Calculated properties

In experiments on MnTe (P63/mmc), the ordered moment is 5 μB (NiAs type, for Mn). Calculations on α-MnTe with DFT (PBE) yield a largest spin moment on one atom of 3.988 μB and a mean Fermi velocity of 2.884 10⁵ m/s. Calculations on CdZnO2 [#156] (under an applied pressure of 10 GPa) with HSE06 hybrid DFT yield a computed smallest direct gap of 1.490 eV. With DFT (PBE), we obtain for NaLiTa2O6 [#146] a computed smallest direct gap of 3.399 eV. Calculations on SrInGe [Pnma] (+3% uniaxial strain along [100]) with MACE-MPA-0 (machine-learned potential) yield a volume of 28.2 Å³ per atom.